First-principles data

Calculations on RbLi2F3 (space group I4/mmm) with DFT (PBEsol) yield a CBM effective mass of 0.56 m_0.
With DFT (PBEsol), we obtain for SrMn2F6 (space group P-31m) a CBM effective mass of 0.53 m_0.
Calculations on Cd4Mg2Se3STe2 (space group C2) with DFT (PBEsol) yield a CBM effective mass of 0.11 m_0.
With BEEF-vdW, we obtain for Ba2PtH4 (space group I4/mmm) a CBM effective mass of 0.54 m_0.
With vdW-DF2, we obtain for MgCdZnSe3 (space group P1) a CBM effective mass of 0.10 m_0.
With r2SCAN+SOC, we obtain for Sn2F3Cl (space group Cmcm) a CBM effective mass of 0.57 m_0.
With TASK, we obtain for ordered In0.25Ga0.25Al0.5P0.5Sb0.5 (space group P2) a CBM effective mass of 0.18 m_0.
With rVV10, we obtain for SbAlSe3 (space group R3m) a CBM effective mass of 0.27 m_0.